Calculated properties

1. Si0.5Ge0.5(100)-(2×1), with one Cl on each dimer atom, etch step (*Ge)GeCl3 + *Ge-Cl → *Ge + *Ge + GeCl4(g) (GeCl4 leaving, with a neighbour's Cl; once the site has reacted with 2 Cl2), initial bond lengths of one Ge at the site: Ge–Cl 2.17, 2.17 and 2.18 Å, Ge–Ge 2.57 Å, 1.22 nm² surface cell: HSE06-D3(BJ)//r2SCAN+rVV10 (remark: r2SCAN+rVV10 missed its lab check on barriers; a lower path may exist; includes the strain of a crowded layer; one random arrangement of the alloy) forward activation barrier from an intermediate state 0.67 eV, energy barrier of the back reaction from the adsorbed products 0.87 eV
2. α-cristobalite SiO2(101) slab with single (Q3) silanols at a coverage of 4.9 nm⁻², C atom (in a molecule with no bond to the surface; bonded to 3 H and O; one of 3 alike) of intact adsorbed B(OMe)3, areal coverage of 0.61 per square nanometer: HSE06 ΔSCF on r2SCAN+rVV10 geometries (remark: not checked against measurements) core-level C 1s binding-energy shift (relative to C bonded to 3 H and O in gaseous B(OMe)3) 0.20 eV
3. monoclinic ZrO2 (#14), complex formed by an Al substitutional on Zr and a C substitutional on O, charge 0, spin 1/2, on the O site with 3 Zr at a mean 2.09 Å, about C1 symmetry, nucleus: O with 4 Zr at 2.12 to 2.37 Å, 2.84 Å from the atom with the most spin: PBEsol on HSE06 geometries (remark: this charge is never the stable one) isotropic ¹⁷O HFCC -9.09 MHz, ¹⁷O anisotropic HFCC A_aniso (A∥ = A_iso + 2A_aniso) -2.65 MHz, CQ(¹⁷O) -1.06 MHz, N↑ − N↓ in the atom's Voronoi cell 0.021 electrons
4. (-111) facet of monoclinic HfO2 hydroxylated to 2.3 terminal and 2.3 bridging OH sites per nm², band of the Hf-O stretch of OH bonded to Hf (mixed with the torsion of OH bonded to Hf; 3 modes per cell) at the reacting site before the step O-H* + HfI4 → O-HfI3* + HI, cell area 1.3 nm²: DFT-PBEsol (remark: not checked against measurements; less sure, as it couples to atoms that were held) IIR per cell (E ⊥ surface) 69 km/mol
5. thermal AB-cycle ALD of RuAl (A = RuF5, B = Al(CH3)3) on Al/Ru-terminated RuAl(110), doses: 10 Pa for 2 s then 100 Pa for 10 s, with 5 s purges: a mean-field microkinetic model on r2SCAN+rVV10//rev-vdW-DF2 (worse than guessing on published processes) (remark: this model missed its lab check; saturation is unsure, as dense layers rebuild the surface; the slab's lower magnetic state isn't used; no growth of RuAl, with solid AlF3 favoured; that may be false, as this functional puts deposition too far uphill) net areal density of Al atoms added per cycle at 400 °C -0.028 atoms/nm², net areal density of Ru atoms added per cycle at 400 °C 0.00 atoms/nm²
6. bare tetragonal SrTiO3(001), TiO2-ended, ordered monolayer of the carboxylic acid C11H5F17O2 (R-COOH → RCOO* + H*, R = 1H,1H,2H,2H-perfluorodecyl, H* on a surface anion), molecules packed at 3.3 per nm², 1 to a cell: rev-vdW-DF2 (remark: this kind of calculation missed its lab check; such tilts were far too large) polar angle of the tail axis measured from the substrate normal 30 degrees
7. α-In2Se3-type monolayer of Ga2SSe2 (S-Ga-Se-Ga-Se from the bottom), the polar form is the one with its fourfold metal below, in a form with both metals fourfold, on its own relaxed lattice: DFT-r2SCAN (remark: not checked against measurements) energy relative to the polar phase 38.98 meV per 5-atom cell
8. clean Rh(111) surface, band of the rock of CH3 bonded to Al (mixed with the Al-C stretch of CH3 bonded to Al; 2 modes per cell) at the reacting site after the step AlMe3 → AlMe2* + Me*, cell area 1.0 nm²: r2SCAN+rVV10 (remark: such values missed their lab check in r2SCAN+rVV10; the product may have lower forms) harmonic vibrational frequency of the band's lowest mode 627 cm⁻¹, ω_harm (highest mode of the band) 654 cm⁻¹
9. CaF2 (Fm-3m), interstitial Au, in the growth that favours it most, with chemical potentials relative to the elements of 0 eV for Au: r2SCAN with HSE06 band edges (remark: a lower state may be missing; the guest may have taken a host atom's site; an unsure finite-size correction; not checked against measurements) ΔEf(q = +3) with the Fermi energy at the VBM -3.41 eV
10. Ga-Zn-O in the amorphous phase (Ga:Zn at. ratio 5:1), O atom (of those within 4 Å) whose 1s level changes most at an O vacancy (charge 0): r2SCAN with a full core hole (remark: such values missed their lab check; a learned potential made the glass; some sites include a lasting rearrangement of the glass) 3-site mean of the normalised first moment M1/M0 of the O K-edge XAS for absorbers bonded to 2 Ga (528–548 eV integration window, 1 eV broadening, calibrated against the measured ZnO peak) 538.46 eV, O K-edge XAS centroid (528–548 eV, 1 eV broadening, calibrated to the measured ZnO peak), averaged over the 14 sites bonded to 2 Ga and 1 Zn 538.72 eV, 7-site mean of the normalised first moment M1/M0 of the O K-edge XAS for absorbers bonded to 3 Ga (528–548 eV integration window, 1 eV broadening, calibrated against the measured ZnO peak) 538.77 eV, O K-edge XAS centroid (528–548 eV, 1 eV broadening, calibrated to the measured ZnO peak), averaged over the 3 sites bonded to 3 Ga and 1 Zn 538.89 eV, E_onset(defect) − E_onset(defect-free) for the O K edge of the same atom, averaged over 32 sites -0.39 eV, ΔE_onset (O K-edge XAS, same atom with defect minus without, min over 32 sites) -1.50 eV
11. single Ni atom adsorbed on Au(100): RPBE (remark: the same calculation in r2SCAN+rVV10 missed its lab check on metal adatoms) adsorption energy relative to the free atom (negative = bound) -3.020 eV
12. ZrB2 (10-10) surface (#191), AlB2 prototype, asymmetric slab 16.5 Å thick, relaxed (1×1) cell, interplanar gap at the cut 0.91 Å, B and Zr terminations, B site 1.75 Å beneath the outermost atom of the Zr-terminated surface: DFT-r2SCAN (remark: r2SCAN probably overstates the clean faces' magnetism) atomic displacement along the outward surface normal from the bulk-truncated position 0.02 Å, in-plane displacement from the bulk position 0.00 Å, q_Bader -0.84 e, d_min(B-B) 1.82 Å